First-principles data

CdZnGe2P4 (space group I-4)
functional: Slack's formula on r2SCAN+rVV10's elastic constants
lattice thermal conductivity at 300 K by Slack's formula: 9.4 W/(m K)

HgBeTe₂ (space group I4̄2d, #122), (100) surface plane
functional: r2SCAN+rVV10
surface energy: 0.5 J/m2

KInCr₂O₈ (space group C2/m, #12)
functional: HSE
computed band gap: 3.9 eV

CaAlGeH (space group P6₃mc, #186)
functional: Meep, on r2SCAN with the gap of HSE06
wire-grid extinction ratio at 193 nm: 15.3 dB
wire-grid transmittance at 193 nm: 29 %

Zr₄Cd₂O (space group C2/m, #12)
functional: r2SCAN, for the best-conducting or the mean polarisation
energy of the lowest plasmon for the best-conducting or the mean polarisation: 14.87 eV

Hf₂TiN (space group P6₃/mmc, #194)
functional: r2SCAN, for the best-conducting or the mean polarisation
remark: above a zero of ε1 at 0.77 eV that is too damped to count
energy of the lowest plasmon for the best-conducting or the mean polarisation: 15.99 eV

monoclinic Gd₂MoO₆
functional: Boltzmann equation in r2SCAN
share of the lattice thermal conductivity that is tunnelling between modes at 300 K by the Boltzmann equation in r2SCAN: 20.00 %
mean width of the phonons, as a share of their frequency, in r2SCAN at 300 K: 2.5 %

Tl2TiO3 (space group Pnma)
functional: a fit to the RPA's screening (on r2SCAN's bands)
inverse range of the screening: 1.22 Å⁻¹

SrIr2P2 (space group P3221)
functional: r²SCAN
volume: 19 Å³/atom

geikielite (MgTiO₃), (101̄7) surface plane
functional: r²SCAN
surface energy: 1.2 J/m2

Ag₂HgGeTeSe₃ (space group Cm, #8)
functional: r2SCANh
volume: 28 Å³/atom

Ti₆ON₂ (space group Pnnm, #58), spin-orbit: if heavy
functional: phonons alone in r2SCAN, at 300 K
phonon-limited resistivity at 300 K in r2SCAN, with any correction for spin-orbit coupling: 31.68 μΩ cm
mean free path of electrons at 300 K in r2SCAN, with any correction for spin-orbit coupling: 6.5 nm

LaPd₄Te₂ (space group P4₂/mnm, #136)
functional: r²SCAN
magnetic moment: 0.0 μB/atom

YTa2N4 (space group Pnma), (100) surface
functional: r²SCAN
surface energy: 1.6 J/m2

Y₄Zr₃O₁₂ (space group P1̄, #2)
functional: Boltzmann equation in r2SCAN
share of the lattice thermal conductivity that is tunnelling between modes at 300 K by the Boltzmann equation in r2SCAN: 9.14 %
ratio of the best direction's lattice thermal conductivity to the worst's at 300 K by the Boltzmann equation in r2SCAN: 1.37
lattice thermal conductivity in its worst direction at 300 K by the Boltzmann equation in r2SCAN: 5.38 W/(m K)
mean width of the phonons, as a share of their frequency, in r2SCAN at 300 K: 2.1 %
mean lattice thermal conductivity at 300 K by the Boltzmann equation in r2SCAN: 6.37 W/(m K)

Tl₆TeS₂ (space group P31m, #157)
functional: vdW-DF-cx
magnetic moment: 0.0 μB/atom

BiIn₂Se₃ (space group Immm, #71)
functional: r2SCAN+rVV10
formation energy: -0.4 eV/atom

ZrCu₃Si₂ (space group C2/m, #12)
functional: r2SCAN+rVV10
ratio of the second-greatest to the greatest of the three principal plasma energies: 0.94
share of sunlight that a flat surface absorbs: 45 %
transmittance of daylight through a film 10 nm thick: 23 %
plasmonic quality −ε1/ε2 at 633 nm: 0.00
reflectance at 633 nm: 49 %
contrast of the reflectance between polarisations at 633 nm: 3 points

WReCoB₂ (space group Imm2, #44), spin-orbit: if heavy
functional: the Boltzmann equation for a metal (on r2SCAN's electron-phonon coupling, with PBEsol's spin-orbit correction)
phonon-limited resistivity at 300 K in r2SCAN, with any correction for spin-orbit coupling: 37.96 μΩ cm
phonon-limited resistivity at 300 K along the best direction: 28.56 μΩ cm
ratio of the highest to the lowest resistivity by direction: 2.03
mean free path of electrons at 300 K in r2SCAN, with any correction for spin-orbit coupling: 4.4 nm
Drude lifetime of the electrons at 300 K in r2SCAN, with any correction for spin-orbit coupling: 11.2 fs
resistivity at 300 K of a square wire 8 nm wide in r2SCAN, with any correction for spin-orbit coupling: 40.1 μΩ cm

Ru5CuAl6 (space group Immm)
functional: r²SCAN
product of λ and the phonons' mean square energy: 134 meV²
logarithmic mean energy of the phonons that couple in r2SCAN, with any correction for spin-orbit coupling: 21.0 meV

BeAl₂Te₄ (space group I4̄, #82)
functional: HSE
magnetic moment: 0.0 μB/atom

Nb₂MoOs (space group Fm3̄m, #225)
functional: r²SCAN
formation energy: -0.3 eV/atom

CaGa₂S₄ (space group Cccm, #66)
functional: r²SCAN
remark: without LO-TO splitting
highest zone-center phonon: 413 cm-1

Li₂Cd₅O₅ (space group C2/m, #12)
functional: HSE
computed band gap: 0.0 eV